Computed values

With SevenNet-l3i5 (machine-learned potential), we obtain for LuKF4 (space group P4/mmm) a G_Hill of 37.85 GPa, a polycrystalline Young's modulus (Hill) of 95.95 GPa, an elastic modulus C11 of 147.8 GPa, an elastic modulus C12 of 55.94 GPa, an elastic modulus C13 of 28.54 GPa and an elastic modulus C33 of 110.5 GPa. With PET-OMat-S (machine-learned potential), we obtain for Y2PtAl (space group Amm2) (remark: doubtful: it relaxed to a cell whose proportions differ from the given one's by over 8%) a formation enthalpy of -0.8 eV per atom. With PET-OMat-S (machine-learned potential), we obtain for Ca2LaScCu2Se6 (space group Pm) (1 + 1 superlattice) a formation enthalpy of -1.5 eV per atom. With DFT (r2SCAN), we obtain for Re₂AlGaSi₂ (space group P4mm) (superlattice, 1/1 stacking) an effective mass of electrons of 0.50 m0.